Calculated properties

* RbLaS2 (R-3m): r²SCAN electron effective mass 0.67 m_0
* BaMgSbH (P4/nmm, no. 129): r²SCAN electron effective mass 0.45 m_0